First-principles data

Cr₂Pt₆B, thin film exposing the (111) face, about 14 Å thick (on the ordered crystal's own axes) / r2SCAN / DOS within ~0.2 eV of EF: 0.884 states/eV per atom / degree of spin polarisation around EF: 46.34 % / maximum site-projected spin moment: 3.738 μ_B
CaMgAl (#189), (101̄0) facet, 13.5 Å film / SG4 (remark: doubtful) / DOS within ~0.2 eV of EF: 0.627 states/eV per atom
Co₂Sn₃ (#194) / optB88-vdW / DOS within ~0.2 eV of EF: 0.749 states/eV per atom
CaPd₂Zn₂ (#139), (1 0 0) facet, 8.2 Å film / r2SCAN+D3(BJ)-ATM / DOS within ~0.2 eV of EF: 0.357 states/eV per atom
TaNb2Co9 (R-3m), (0001) surface, 6.2 Å film / SOGGA / DOS within ~0.2 eV of EF: 1.091 states/eV per atom / degree of spin polarisation around EF: -69.43 % / maximum site-projected spin moment: 0.973 μ_B
Sc₂HfIn (#123) / PBEsol / DOS within ~0.2 eV of EF: 0.946 states/eV per atom / avg. Fermi velocity vF: 3.150 10⁵ m/s / isotropic shear modulus μ (Hill approximation): 47.08 GPa / E_VRH: 118.2 GPa / second-order elastic constant C11: 141.9 GPa / second-order elastic constant C12: 29.97 GPa
La₂PdAl₆ (#164) / HISS / DOS within ~0.2 eV of EF: 0.452 states/eV per atom
Sc₂CuS, thin film exposing the (110) face, about 10 Å thick (on the ordered crystal's own axes), with Al for the outermost Sc / PBEsol / DOS within ~0.2 eV of EF: 0.625 states/eV per atom
MgSc₃Pd₂, thin film exposing the (110) face, about 12 Å thick, with Cd for the outermost Mg / HSE06 / DOS within ~0.2 eV of EF: 0.582 states/eV per atom
Sc₄Pt₂CuZn (#166), (112̄0) facet, 4.6 Å film / r2SCAN / DOS within ~0.2 eV of EF: 0.830 states/eV per atom
HfNi₂B₂ (#139), (1 0 0) facet, 6.8 Å film / r2SCAN / DOS within ~0.2 eV of EF: 0.949 states/eV per atom
Ru₅Rh, thin film exposing the (100) face, about 12 Å thick ({10-11} on the underlying hexagonal axes) / HSE06 / DOS within ~0.2 eV of EF: 0.777 states/eV per atom
LaScPt₂Zn (#119), (1 0 0) facet, 4.1 Å film / HSE06 / DOS within ~0.2 eV of EF: 0.562 states/eV per atom
CaMnAsH (P4/nmm), (100) surface, 7.6 Å film / r2SCAN / DOS within ~0.2 eV of EF: 0.255 states/eV per atom / degree of spin polarisation around EF: -15.88 % / maximum site-projected spin moment: 4.232 μ_B
PdCu5Zn6 (Cmmm), (010) surface, 5.7 Å film / HSE06 / DOS within ~0.2 eV of EF: 0.277 states/eV per atom
MnAu₃ (#194) / optPBE-vdW (remark: not the ground state) / DOS within ~0.2 eV of EF: 0.499 states/eV per atom / degree of spin polarisation around EF: -36.41 % / maximum site-projected spin moment: 3.971 μ_B